rev-vdW-DF2 run on clean c-TaN(100) substrate, distorted, after WCl6 adsorption, coverage 0.65 × 10¹⁴ cm⁻², molecular state (remark: the thin slab distorts; the surface is metastable, as it has a lower form; at best metastable, as a reacted form is lower in r2SCAN+rVV10) finished: d_min(Cl_ads-Ta_surf) = 2.49 Å